Within PBE+U, Eu2RuGe3 [P63/mmc] is found to have a net magnetization of 2.37 μB per atom.